harmonic transition-state theory on RPBE//rev-vdW-DF2 gives the reaction AlCpI2* → AlI2* + (Cp)* on Al-terminated NiAl(100) a log10 γ at 300 °C, γ = reaction probability per gas-surface collision of 0.0.
harmonic transition-state theory on optB88-vdW//rev-vdW-DF2 gives the reaction Ru(C6H6)(tmm)* → Ru(tmm)* + C6H6* on Ru(0001) precovered with 7.5 NH per nm² (1.59 nm² cell, tmm: trimethylenemethane) (remark: the same calculation in rev-vdW-DF2 missed its lab check on clean surfaces' barriers; the layer has a lower arrangement that the search missed; the path may rise further; any barrier to entering the layer is left out; only an estimate, as no saddle converged; may be too fast, as any rise to the separated fragments isn't counted) a log10(reaction probability per collision from the gas) at 300 °C, site blocking by the layer ignored of -5.6.